Within r2SCAN + SOC, triclinic C$_{11}$H$_{15}$BF$_2$ [P$\bar{1}$] is found to have a valence spin splitting of 0.00 meV, a valence spin splitting coefficient α of 0.00 eV Å, a conduction spin splitting of 0.00 meV and a conduction spin splitting coefficient α of 0.00 eV Å.
orthorhombic Sr$_4$MnN$_4$ [Pnma] was studied in r²SCAN, where its electrons per atom (filled shells, Mn 3d) equals 5.3, its band centre from the valence band top (filled shells, Mn 3d) equals -3.14 eV, its electrons per atom (filled shells, N 2p) equals 4.5 and its band centre from the valence band top (filled shells, N 2p) equals -2.40 eV.